DFT results

Formula & Symmetry & Method & Result \\
\hline
Mn2Pd3Au4 & C2/m & DFT-r2SCAN & volume per atom 16.0 Å³/atom \\
trigonal PbNiMo2O8 & P-3m1, No. 164 & r2SCAN+U & size of the spin moment per nickel atom with spin-orbit interaction included 1.72 μ_B; total spin moment (SOC included) 2.00 μB per formula unit \\